First-principles data

According to HSE06 on r²SCAN geometries, an O atom (bonded to 1 In, 2 Ga and 1 Zn; to 1 In, 1 Ga and 1 Zn without the defect; 3.26 Å from the defect) at interstitial H (charge -1; as a hydroxyl; nearest metals Ga at 2.4 Å, In at 2.7 Å, Ga at 2.7 Å, In at 2.9 Å and Ga at 3.2 Å) in a-InGaZnO4 (cooling rate 3 K/ps) (remark: such values missed their lab check; a learned potential made the glass; it may ionize in a larger cell; metals trap two of the electrons, and in HSE06 such forms are almost never as stable as charge +1) has a ¹⁷O quadrupolar coupling constant C_Q of -3.87 MHz.